DFT results

As2 Se1 Y3 (#71) | phonons alone in r2SCAN, at 300 K | electron MFP at 300 K from r²SCAN: 13.3 nm
In1 Mg2 O6 Sb1 (#146) | DFT (r2SCAN) | E_form: -2.25 eV/atom